AgGe2As3 (Cc, No. 9) by r2SCAN -> computed band gap 0.00 eV
Mg9La17Y (I4mm, No. 107) by HSE06 -> DOS within ~0.4 eV of EF 0.962 states/eV per atom
Ag2Al2S3Te (C2, No. 5) by TPSS -> computed maximum bandgap in the neighbourhood of the Fermi energy 1.673 eV, computed E_LUMO − E_HOMO 1.673 eV
MgSc5Cu6 (Immm, No. 71) by PBEsol -> volume 16.3 Å³/atom
W7Ag(100) slab (Cmmm, No. 65), 7.9 Å film by vdW-DF3-opt2 (remark: doubtful: it includes the strain energy of another functional's geometry) -> surface energy σ 3.57 J/m2
Ti2HgBr4 (C2/m) by PET-OMat-S (machine-learned potential) (remark: doubtful: it relaxed to a cell whose proportions differ from the given one's by over 8%) -> volume 33.7 Å³/atom
Rh5Zn4Si(101) slab (P4/mmm, No. 123), 11.6 Å film by r2SCAN -> DOS within ~0.2 eV of EF 0.482 states/eV per atom
Sc2FeAg (P4/mmm, No. 123), neutral Ag self-interstitial, 32-atom cell, from the pure elements by r2SCAN+rVV10 -> defect formation enthalpy ΔHf 2.78 eV